## amorphous phase of In-Ga-Zn-O with 10:1:1 cation stoichiometry, O atom (bonded to 4 In; 3.72 Å from the defect) at an O vacancy (charge 0; the missing O was bonded to 3 In; nearest metals In at 1.8 Å, In at 2.3 Å, In at 2.3 Å, In at 3.1 Å and In at 3.6 Å)
LAK on r2SCAN geometries results
remark: such values missed their lab check; a learned potential made the glass; it may ionize in a larger cell; the sign means little, as η is near 1
¹⁷O quadrupolar coupling constant C_Q: 2.32 MHz

## Ga2O3 (amorphous), O atom (bonded to 2 Ga; 1.97 Å from the defect) at interstitial H (charge +1; as a hydroxyl; nearest metals Ga at 2.4 Å, Ga at 2.5 Å, Ga at 2.8 Å, Ga at 3.3 Å and Ga at 3.3 Å)
LAK on r2SCAN geometries results
remark: such values missed their lab check; a learned potential made the glass; includes a lasting rearrangement of the glass
¹⁷O quadrupolar coupling constant C_Q: -6.37 MHz

## amorphous phase of In-Ga-Zn-O with 1:3:2 cation stoichiometry, O atom (bonded to 1 In and 3 Zn at 1.95 to 2.10 Å), pristine, quenched model 1
r2SCAN results
remark: such values missed their lab check; a learned potential made the glass
¹⁷O quadrupolar coupling constant C_Q: 3.15 MHz
asymmetry ηQ of the quadrupole coupling tensor: 0.52

## amorphous phase of In-Ga-Zn-O with 1:1:2 cation stoichiometry, O atom (bonded to 1 In, 2 Ga and 1 Zn at 1.88 to 2.11 Å), pristine, quenched model 4
r2SCAN results
remark: such values missed their lab check; a learned potential made the glass
¹⁷O quadrupolar coupling constant C_Q: 3.21 MHz
asymmetry ηQ of the quadrupole coupling tensor: 0.35

## amorphous InGaZnO4 of low density (4.75 g/cm³), O atom (bonded to 2 In, 1 Ga and 1 Zn; 3.92 Å from the defect) at interstitial H (charge -1; as a hydroxyl; nearest metals In at 2.5 Å, Zn at 2.6 Å, In at 2.8 Å, Zn at 2.8 Å and Zn at 2.8 Å)
r2SCAN results
remark: such values missed their lab check; a learned potential made the glass; metals trap two of the electrons, and in HSE06 such forms are almost never as stable as charge +1; includes a lasting rearrangement of the glass
¹⁷O quadrupolar coupling constant C_Q: 2.61 MHz
asymmetry ηQ of the quadrupole coupling tensor: 0.48

## In-Ga-O in the amorphous phase (In:Ga at. ratio 1:1), O atom (bonded to 4 In; 3.66 Å from the defect) at an O vacancy holding two H (charge +2; as one H on metal and a hydroxyl; the missing O was bonded to 2 In and 1 Ga; nearest metals Ga at 1.9 Å, In at 2.3 Å, In at 2.3 Å, Ga at 3.6 Å and In at 3.7 Å)
HSE06 on r2SCAN geometries results
remark: such values missed their lab check; a learned potential made the glass
¹⁷O quadrupolar coupling constant C_Q: -3.43 MHz

## amorphous phase of In-Ga-Zn-O with 3:1:2 cation stoichiometry, O atom (bonded to 4 In; 2.97 Å from the defect) at interstitial H (charge -1; as H on metal; nearest metals In at 1.8 Å, In at 2.1 Å, Zn at 2.6 Å, Ga at 3.1 Å and In at 3.2 Å)
HSE06 on r2SCAN geometries results
remark: such values missed their lab check; a learned potential made the glass; usually not the lowest form at this charge
¹⁷O quadrupolar coupling constant C_Q: -2.55 MHz

## In-Zn-O in the amorphous phase (In:Zn at. ratio 1:3), O atom (bonded to 3 In and 1 Zn at 1.93 to 2.33 Å), pristine, quenched model 3
HSE06 on r2SCAN geometries results
remark: such values missed their lab check; a learned potential made the glass; the sign means little, as η is near 1
¹⁷O quadrupolar coupling constant C_Q: 3.60 MHz